Q: What does DFT (r2SCAN) give for Na3PO4 (Fm-3m)?
A: The enthalpy of formation is -2.2 eV atom⁻¹.
When Na3PO4 (P-421c) is measured, the formation enthalpy is -460 kcal/mol (298 K).

Q: What does r2SCAN+rVV10 give for ZnIn2Br4 (#132)?
A: The enthalpy of formation is -0.8 eV atom⁻¹.